Crystal, Method, Remark, Transition level ε(0/+) measured from the VBM [eV], Transition level ε(0/+) measured down from the CBM [eV], Position of the +1/0 defect transition level relative to E_vac [eV], Transition level ε(−/0) measured from the VBM [eV], Transition level ε(−/0) measured down from the CBM [eV], Position of the 0/-1 defect transition level relative to E_vac [eV]
a vacancy of Sn beside an adatom of H in free-standing monolayer 1T-SnS2, r2SCAN+rVV10+SOC, such values missed their lab check, 1.35, 0.60, -5.76, 1.39, 0.56, -5.72